ZnMnF6 (R-3): theory against experiment

Curie-Weiss temperature: calculated: r2SCAN+U 7.4 K | measured: 6 K (LiSbF6 type)
Curie temperature: calculated: r2SCAN+U 5.7 K | measured: 9.5 K
Lattice constant c: calculated: r2SCAN meta-GGA 13.27 Å | measured: 13.29 Å (LiSbF6 type)
Net moment: calculated: HSE06 hybrid DFT 0.375 μB/atom; GGA-PBEsol 0.375 μB/atom; r2SCAN meta-GGA 0.375 μB/atom; r2SCAN+U 0.375 μB/atom; WC 0.375 μB/atom; MVS 0.375 μB/atom; PBEsol+U+SOC 0.368 μB/atom; r2SCAN+rVV10 0.375 μB/atom; GGA-PBE 0.375 μB/atom | measured: 0.359 μB (saturation moment per atom, LiSbF6 type, 4.2 K, magnetization vs 1/H)